Calculated properties

At the transition-state theory on ωB97M-V//r2SCAN+rVV10 level, the reaction O-H* + HfCp2Me2 → O-Hf(C5H5)2Me* + CH4 (HfCp2Me2 = bis(cyclopentadienyl)dimethylhafnium) at a full inhibitor layer of butylphosphonic acid (bound by BuPO3H2 + OH* → PC4H10O3* + H2O; 3.4 per nm²), less one molecule per cell, on non-crystalline SiO2 with 4.1 surface OH groups per square nanometer (1.45 nm² cell, gas at 10 Pa) (remark: not checked against measurements; a higher saddle may lie on the way; a spectator ligand has slipped on or left its metal; one patch of a glass that a learned potential made; the slab has a lower form; with estimated vibrations) shows a base-10 logarithm of the per-site net rate in s⁻¹ at 150 °C, assuming no competing reactions of -3.7, a base-10 logarithm of the per-site net rate in s⁻¹ at 250 °C, assuming no competing reactions of -3.7 and a base-10 logarithm of the per-site net rate in s⁻¹ at 350 °C, assuming no competing reactions of -3.6.